DFT results

ScMnFe2C (P4/mmm); DFT (LDA); average DOS within approximately ±0.2 eV of the Fermi level 1.020 states/eV per atom; spin polarization near the Fermi level -47.23 %; largest local spin magnetic moment μ_spin 1.098 Bohr magnetons
SmSF (R-3m); DFT (r2SCAN) (remark: doubtful: the run may have ended in a false, metastable or unconverged electronic or spin state); average DOS within approximately ±0.2 eV of the Fermi level 1.963 states/eV per atom; spin polarization near the Fermi level 99.99 %
Zr3Ru2Cu (P4/mmm); DFT (LDA); average DOS within approximately ±0.2 eV of the Fermi level 0.637 states/eV per atom
Zn2Fe3Ge (R-3m), 120° spin structure; DFT (LDA); average DOS within approximately ±0.2 eV of the Fermi level 1.140 states/eV per atom; largest local spin magnetic moment μ_spin 1.439 Bohr magnetons; energy difference E − E(ferromagnetic start) 172.9 meV per Fe atom
In2Ga3As2Bi3 (Imm2); DFT (r2SCAN); average DOS within approximately ±0.2 eV of the Fermi level 0.064 states/eV per atom
RuCoIr6 (P4/mmm); DFT-PBEsol; average DOS within approximately ±0.2 eV of the Fermi level 1.118 states/eV per atom
Ti4C3 (R-3m); DFT-PBEsol; average DOS within approximately ±0.2 eV of the Fermi level 0.394 states/eV per atom; Hill shear modulus 111.0 GPa; Hill-averaged Young's modulus 277.4 GPa; C11 432.6 GPa; C12 91.26 GPa; C13 71.99 GPa
PbCd2SnTe4 (Pmmm); HSE12s; average DOS within approximately ±0.2 eV of the Fermi level 0.131 states/eV per atom
Pt5ZnP (P4/mmm), at 5 gigapascals; DFT (LDA); average DOS within approximately ±0.2 eV of the Fermi level 0.452 states/eV per atom
Hf2ZnAl (Amm2); DFT (LDA); average DOS within approximately ±0.2 eV of the Fermi level 0.890 states/eV per atom; mean magnitude of the group velocity on the Fermi surface 3.485 10⁵ m/s; energy difference ΔE with respect to the Pmmm phase -12.94 meV atom⁻¹
Sr3PtAl2InGe2 (Amm2), at the lattice parameters of Sr3PtAl2InSn2; DFT (r2SCAN); average DOS within approximately ±0.2 eV of the Fermi level 0.430 states/eV per atom
Ti5Pt4Al (P4/mmm); DFT (r2SCAN); average DOS within approximately ±0.2 eV of the Fermi level 1.063 states/eV per atom